DFT results

Formula  Symmetry  Case  Theory  Remark  E_f [eV/atom]  experiment
Hf1 Mo2 N3  C2/m, no. 12  C2/m ordered phase, 33% dissimilar pairs  PW91  doubtful: it includes the strain energy of another functional's geometry  -0.77  -
Au3 Cd1  Fm3̄m, no. 225  -  TPSS  -  -0.10  -
Hg1 Pb1 S2  P3m1, no. 156  -  PET-MAD-S 1.6 (machine-learned potential)  doubtful: it includes the strain energy of another functional's geometry  -0.33  -
Ge2 Hf1 O8 Zr1  Amm2, no. 38  -  SCAN  doubtful: it includes the strain energy of another functional's geometry  -2.60  -
Co7 Ge6 Ti4  Im3̄m, no. 229  -  AM05  doubtful: it includes the strain energy of another functional's geometry  -0.60  -
Be1 Cd3 Se3 Te1  P3m1, no. 156  -  GGA-PBEsol  -  -0.50  -
Ba2 Co1 Nb1 O6  P4/mmm, no. 123  -  DFT-LDA  doubtful: it includes the strain energy of another functional's geometry  -2.73  -
HfSn2SiO8  Pmmm  -  GGA-PBE  doubtful: it includes the strain energy of another functional's geometry  -2.15  -
Al2 In1 P3  Imm2, no. 44  -  MACE-MPA-0 (machine-learned potential)  -  -0.49  -
Ge1 Pt5 Ru1 Si5  Pm, no. 6  -  GGA-PBEsol  doubtful: it includes the strain energy of another functional's geometry  -0.61  -
In3 N8 V3  P6̄, no. 174  -  GGA-PBE  -  -0.22  -
Cl1 Ge1 H1 O1  Pmm2, no. 25  -  BLYP  -  -0.86  -
Al1 La1 O6 Sc2  P4/mmm, no. 123  -  r²SCAN  -  -2.72  -
Hf2 N5 Ti2 W1  Imm2, no. 44  -  DFT-LDA  doubtful: it includes the strain energy of another functional's geometry  -1.98  -
Ge3 N8 Si2 Sn1  Pm, no. 6  -  MACE-MPA-0 (machine-learned potential)  -  -0.37  -
frohbergite (FeTe₂)  -  -  GGA-PBEsol  -  -0.26  formation enthalpy = -17.3 kcal/mol (ε, 298 K)
Nb1 S1 Se1  P3̄m1, no. 164  -  PW91  doubtful: it includes the strain energy of another functional's geometry  -0.98  -
LuNi2B2C  I4/mmm  -  PW91  doubtful: it includes the strain energy of another functional's geometry  -0.53  -
Ba2HfTe4  I4/mmm  -  GGA-PBE  -  -1.29  -
Ge3C  P3m1  -  r²SCAN  doubtful: it includes the strain energy of another functional's geometry  0.55  -
WZrSi2O8  Pm  -  r²SCAN  doubtful: it includes the strain energy of another functional's geometry  -2.71  -
Ag5 Ni1 Sn2  Pm, no. 6  -  GGA-PBE  doubtful: it includes the strain energy of another functional's geometry  0.04  -
S3 Se1 Sn1 Zr1  P3m1, no. 156  -  DFT-LDA  doubtful: it includes the strain energy of another functional's geometry  -1.01  -
FePt2Ni  P4/mmm  -  r²SCAN  doubtful: it includes the strain energy of another functional's geometry  -0.30  -